First-principles data

GaP, Ni_Ga by r2SCAN with HSE06 band edges (remark: a charge may not be stable; a further charge may be stable; this method missed its lab check) => lowest stable net charge -3 e
AlHF2 adsorbed on Al-terminated RuAl(100) by RPBE//rev-vdW-DF2 (remark: the same calculation in rev-vdW-DF2 missed its lab check on binding energies) => adsorption free energy in the harmonic approximation at 200 °C and 10 Pa -0.51 eV, adsorption free energy in the harmonic approximation at 300 °C and 10 Pa -0.24 eV, adsorption free energy in the harmonic approximation at 400 °C and 10 Pa 0.02 eV